Crystal, System, Theory, Remark, "Atomic layer deposition window, upper temperature (scanned 50–400 °C) [°C]"
"thermal ALD of iridium on Ir(111) with Ir(N,N'-dimethylacetamidinate)(CO)₂ followed by H₂O", "doses: 10 Pa for 2 s then 100 Pa for 10 s, with 5 s purges, Me-amd: N,N'-dimethylacetamidinate", a mean-field microkinetic model on rev-vdW-DF2 (worse than guessing on published processes), "this model missed its lab check; the model has no sink for the precursor's carbon, so any that stays limits growth; no sign that the precursor is stable; rests on which adsorbates are assumed to crowd each other; the precursor may go on decomposing, so the real window may end far lower; the film may be impure; by-products leave only because the model's crowding weakens their binding; near this end, growth that counts as self-limited may still rise with the dose", 300
plasma-free ALD of Rh metal on Rh(211) with [RhCl(CO)₂]2 and NH₃, "doses: 10 Pa for 2 s then 100 Pa for 10 s, with 5 s purges", a mean-field microkinetic model on r²SCAN+rVV10//rev-vdW-DF2 (worse than guessing on published processes), "this model missed its lab check; every site acts as a step edge in the model; the model has no sink for the precursor's carbon, so any that stays limits growth; no sign that the precursor is stable; the slab's lower magnetic state isn't used", 250